Computed values

PBE+D3(BJ) predicts that an ultrathin sheet of tetragonal SnCuO$_{2}$ (P4mm) (2-layer-thick film) (remark: doubtful) has a cleavage energy E$_{cl}$ of 0.4 J m-2.
vdW-DF2 gives the orthorhombic HfGeO$_{4}$ (100) surface (Cmmm) (9.7 Å slab) an ionization potential of 7.9 eV.
r2SCAN gives monoclinic In$_{3}$GaSb$_{4}$ (Pm) a computed bandgap of 0.0 eV.
PET-OMat-S (machine-learned potential) predicts that rhombohedral AuInSeTe (R3m) has a formation energy from the elements of -0.3 eV/atom.
r2SCAN gives an antimony-for-zinc substitution in defect chalcopyrite ZnGa$_{2}$S$_{4}$ (I$\bar{4}$) (1 out of 5) a lattice constant a of 5.482 Å, a unit cell dimension c of 10.17 Å, a doped-site bond distance d$_{avg}$, averaged over the 4 nearest neighbours of 2.692 Å and a per-atom volume change ΔV/V$_{0}$ of 4.505 %.
PBEsol predicts that the hexagonal In$_{2}$Bi (11$\bar{2}$0) surface (P$\bar{6}$m2) (10.9 Å slab) has a work function of 4.1 eV.
PBE predicts that the (0001) surface of TaW3 (R-3m) (4.6 Å film) has a computed bandgap of 0.0 eV.
As measured, LiF (Fm-3m) has a band gap of 13.7 eV (single crystal, optical absorption). HSE06@PBE gives rock-salt LiF a computed bandgap of 11.0 eV.
r2SCAN+D3(BJ) gives a neutral selenium vacancy (next to 3 Zr) in trigonal HfZrSe$_{2}$Te$_{2}$ (P3m1) (24 atoms per supercell) an average outward breathing displacement of the defect's nearest neighbours of 0.054 Å and a maximum displacement of a host atom from its unrelaxed position of 0.055 Å.
PBEsol predicts that the rhombohedral TlAlSSe (11$\bar{2}$0) surface (R3m) (5.5 Å slab) has an ionization potential of 5.4 eV.
PBE gives cubic Na$_{7}$LiO$_{4}$ (P$\bar{4}$3m) a mean atomic volume of 14 Å3/atom.
PBEsol predicts that the monoclinic Al$_{2}$GeSiO$_{7}$ (010) surface (Cm) (11.8 Å slab) has an ionization potential of 7.1 eV.